Computed values

r2SCAN+rVV10 gives calcium tin sulfide (CaSn2S5) (space group P-1) a distance to the next valence band of 0.05 eV.
r2SCAN+rVV10 shifted to the HSE06 gap predicts that C13H15CuN3O5 (space group Pc) has an onset of direct absorption at 1 per μm of 3.99 eV, a theoretical onset above band gap of 0.03 eV, an onset of direct absorption at 10 per μm of 5.65 eV, a direct absorption at 589 nm of 0.00 per μm and an efficiency of an ideal solar cell 0.5 μm thick by direct absorption of 0.0 %.
r2SCAN gives YCu2As2O4Se2 (space group C2/m) a field gradient Vzz (As) of -28.6 ×10²¹ V/m², a field gradient's asymmetry (As) of 0.72, a quadrupole coupling size (As) of 215 MHz, a highest NQR line (As) of 116 MHz, a field gradient Vzz (O) of 8.14 ×10²¹ V/m² and a field gradient's asymmetry (O) of 0.53.
r2SCAN predicts that K2TlRhF6 (space group Fm-3m) has a theoretical least direct gap with spin-orbit coupling of 2.42 eV.
r2SCAN+rVV10 gives BeCN2 (space group Cm) a hole density of states mass of 3.2 m_e, an effective density of valence states at 300 K of 1.4e+20 per cm³ and a distance to the next valence band of 1.51 eV.
r2SCAN gives TiTa3Nb intermetallic (space group C2/m) a plasma frequency of 4.93 eV, a rms Fermi velocity of 3.52 ×10⁵ m/s, a resistivity times mean free path of 7.89 ×10⁻¹⁶ Ω m², a lowest plasma frequency of 4.77 eV, a highest plasma frequency of 5.13 eV and a resistivity times mean free path along best axis of 7.45 ×10⁻¹⁶ Ω m².
r2SCAN gives strontium magnesium rhenium oxide (Sr4MgRe2O12) (space group R-3m) a distance to the next valence band of 0.00 eV.
r2SCAN+rVV10 predicts that C9H10N2O5 (space group P-1) has a shear modulus of 8.1 GPa, a Young's modulus of 20.8 GPa, a Poisson ratio of 0.28, a density of 1.64 g/cm³, a hydrostatic bulk modulus of 13.9 GPa and a universal anisotropy index of 4.4.
r2SCAN+U+rVV10 predicts that thallium gallium vanadium chloride (Tl2GaVCl6) (space group P-1) has a mean electron effective mass of 5.30 electron masses.
r2SCAN gives niobium tungsten silicide (NbW4Si10) (space group I4/mmm) a colour CIELAB (L*) of 74, a colour CIELAB (a*) of 0.00, a colour CIELAB (b*) of -5 and a colour CIELAB (C*) of 5.
r2SCAN predicts that Sc2Ir3Al intermetallic (space group P6_3/mmc) has a states at the Fermi level per eV per atom of its element (Sc 3d) of 0.26, a states at the Fermi level per eV per atom of its element (Ir 5d) of 0.41 and a states at the Fermi level per eV per atom of its element (Al 3p) of 0.25.
r2SCAN + SOC gives ZrMnC (space group P-62m) a magnetic anisotropy constant of -0.43 MJ/m³, a magnetic anisotropy energy of -0.099 meV per magnetic atom and a spin magnetisation of 0.82 T.
r2SCAN+rVV10 predicts that C10H14 (space group P2_1/c) has a distance to the next valence band of 0.00 eV.
r2SCAN predicts that Sc2Sn3Bi (space group I41/amd) has a bulk modulus of 66 GPa.
r2SCAN predicts that KCl2F8 (space group I422) has a field gradient Vzz (K) of -0.13 ×10²¹ V/m², a field gradient's asymmetry (K) of 0.00, a quadrupole coupling size (K) of 0.187 MHz, a highest NQR line (K) of 0.093 MHz, a field gradient Vzz (Cl) of -59.4 ×10²¹ V/m² and a field gradient's asymmetry (Cl) of 0.00.
r2SCAN predicts that UCo5 intermetallic (space group R-3m) has a magnetisation of 0.73 T and a spin polarisation at Fermi level of -60 %.
HSE06 predicts that cesium indium vanadium bromide (CsInVBr6) (space group P312) has a sizes of the largest moments within atomic spheres (V) of 2.57 μB.
r2SCAN shifted to the HSE06 gap gives plutonium titanium fluoride (PuTiF7) (space group P2_1) a theoretical onset above band gap of 0.01 eV, an onset of direct absorption at 10 per μm of 2.39 eV, a direct absorption at 589 nm of 0.00 per μm and an efficiency of an ideal solar cell 0.5 μm thick by direct absorption of 17.0 %.
r2SCAN gives strontium lanthanum fluoride (Sr2LaF7) (space group P3m1) an elastic constant (C11) of 140 GPa, an elastic constant (C12) of 97.3 GPa, an elastic constant (C13) of 49.0 GPa, an elastic constant (C33) of 133 GPa, an elastic constant (C44) of 36.0 GPa and an elastic constant (C14) of -9.4 GPa.
r2SCAN gives CeCr4Al8 intermetallic (space group I4/mmm) a states at the Fermi level of 0.35 per eV per atom.
r2SCAN predicts that AsCSc2 (space group P6_3/mmc) has a states at the Fermi level per eV per atom of its element (Sc 3d) of 0.17, a states at the Fermi level per eV per atom of its element (C 2p) of 0.040, a states at the Fermi level per eV per atom of its element (As 4s) of 0.007 and a states at the Fermi level per eV per atom of its element (As 4p) of 0.56.
r2SCAN predicts that ClO18Ru6Sr4 (space group I23) has a states at the Fermi level per eV per atom of its element (Sr 4d) of 0.014, a states at the Fermi level per eV per atom of its element (Ru 4d) of 0.66, a states at the Fermi level per eV per atom of its element (Cl 3p) of 0.004 and a states at the Fermi level per eV per atom of its element (O 2p) of 0.096.
r2SCAN predicts that magnesium rhodium antimonide (MgRh6Sb4) (space group P-6m2) has a wavelength (dip in reflectance) of 600 nm and a reflectance (dip in reflectance) of 46 %.
HSE06 gives BaLa2S4 (space group Pnma) a theoretical band gap of 2.73 eV.